DFT results

Sr5Zn (P4/mmm) / r2SCAN meta-GGA / bulk elastic modulus 15 GPa
β-U₂Na₂O₇ / HSE06 hybrid DFT / calculated bandgap 3.6 eV